First-principles data

N2H4 adsorbed on Mo(110) precovered with 2.3 (EtCp) per nm², 1.75 nm² cell | rev-vdW-DF2 (remark: this method missed its lab check on clean surfaces) | energy of adsorption (negative = exothermic) -0.98 eV
MeOH adsorbed on hydroxylated α-Al2O3(1-102), with 4.1 terminal OH and 4.1 bridging OH per nm², coverage 0.82 per nm², intact | RPBE-D3//r2SCAN+rVV10 (remark: not checked against measurements) | adsorption energy, defined as E(adsorbate/surface) − E(surface) − E(free adsorbate) -1.54 eV
EtSH adsorbed on β-Si3N4(0001) with 6.0 Si-H and 6.0 NH per nm², coverage 0.67 per nm², intact | HSE06-D3//r2SCAN+rVV10 (remark: not checked against measurements) | adsorption energy, defined as E(adsorbate/surface) − E(surface) − E(free adsorbate) -0.53 eV
MoO<sub>2</sub> on Mo<sub>3</sub>Si(110) with Si termination and an O precoverage of 8.9 per nm², 1.35 nm² cell | rev-vdW-DF2 (remark: this method missed its lab check on clean surfaces; the surface itself rearranges; the layer rearranges into a lower form than its reference; the layer has a lower arrangement that the search missed) | energy of adsorption (negative = exothermic) -5.87 eV | E<sub>ads</sub> − E<sub>ads</sub>(clean surface), positive if weaker -0.04 eV